Calculated properties

At the r2SCAN+D3(BJ) level, Al-site Ge (Ge_Al) (site 4 of 4) in Sc₃InAl₄N₈ [No. 8] (site fraction 1/8) shows a substitution energy of 4.30 eV. At the PBEsol level, Ni substituting for Cu in BaCu2Al3 [P6/mmm] (1 in 12) shows a substitution energy of -0.23 eV. At the BLYP level, Pb substituting for Al in Cr3Al [Pm-3n] (1 in 8) (remark: doubtful: it includes the strain energy of another functional's geometry) shows a substitution energy of 3.41 eV. At the r2SCAN level, Nb substituting for Se in Gd5Se2O10Br3 [C2/m] (1 in 4) shows a substitution energy of -3.98 eV. According to HSE06, As-site Se (Se_As) in In₄NP₂As [No. 6] (site fraction 1/4) (remark: doubtful: it includes the strain energy of another functional's geometry) has a substitution energy of -0.86 eV. According to HSE06, Au-site Hg (Hg_Au) in La₃AuGa₃Ge₂ [No. 157] (site fraction 1/6) (remark: doubtful: it includes the strain energy of another functional's geometry) has a substitution energy of 0.93 eV. According to LDA, S-site Bi (Bi_S) (next to 3 Mo) in WMoS₂Te₂ [No. 160] (site fraction 1/8) (remark: doubtful: it includes the strain energy of another functional's geometry) has a substitution energy of 2.28 eV. At the PBEsol level, Si-site Al (Al_Si) (4-fold site) in Ca₂Ir₄ZnSi₃ [No. 115] (site fraction 1/9) shows a substitution energy of 0.09 eV.